one-shot HSE06 on r2SCAN+rVV10 orbitals and geometries gives a free-standing (110) slab of monoclinic (P21/c) HfO2 with 8 cation layers (both in-plane lattice parameters strained by -1.5%, bare faces) (remark: this method missed its lab check; the k-mesh can miss a band edge) an E_vac − E_VBM(bulk) averaged over both surfaces of 7.05 eV.
r2SCAN+rVV10 gives a free-standing (101) slab of polar orthorhombic (Pca21) ZrO2 with 8 cation layers (c as polar axis, F⁻ bound to the positive polar surface and F on O sites of the negative one, areal density 2 per 37 Å² each) (remark: not checked against measurements; the k-mesh can miss a band edge) an ionization energy I at the face with positive polarization charge of 7.66 eV, an ionisation potential at the negatively polarised face of 5.88 eV, an electron affinity of the positive polar surface of 3.70 eV, an E_vac − E_CBM at the negative polar face of 1.93 eV and a calculated band-gap energy (counting any surface states) of 4.0 eV.
one-shot HSE06 on r2SCAN+rVV10 orbitals and geometries predicts that a free-standing (110) slab of tetragonal (P42/nmc) Hf0.5Zr0.5O2 with 6 cation layers (3.6 x 3.6 x 5.2 Å reference cell for hkl, interleaved Hf and Zr planes, top and bottom surfaces each with 1 H2O adsorbed per 26 Å² cell) (remark: this method missed its lab check; it may have no barrier to the lower form; sensitive to the arrangement of H; only metastable; the k-mesh can miss a band edge) has an E_vac − E_VBM(bulk) averaged over both surfaces of 7.90 eV.
r2SCAN+rVV10 predicts that an isolated slab of 6 cation layers cleaved from bulk brookite TiO2 parallel to (100) (indexed in a 9.2 × 5.4 × 5.1 Å basis, double-sided HCl adsorption, 1 per side per 28 Å² cell) (remark: not checked against measurements; sensitive to the arrangement of H; the k-mesh can miss a band edge) has a mean ionization potential (IP) of the top and bottom surfaces of 8.46 eV, an EA (average of both surfaces) of 5.79 eV and a calculated band-gap energy (counting any surface states) of 2.7 eV.